DFT results

tetragonal TaVCr4Ga2 (space group I4/mmm) by r²SCAN (remark: doubtful; without LO-TO splitting) => top optical phonon 294 cm-1
cubic Gd3GaO (space group Pm-3m), uniaxial [001] strain of -3.6%, laterally clamped by PBEsol (remark: not the ground state; without LO-TO splitting) => top optical phonon 501 cm-1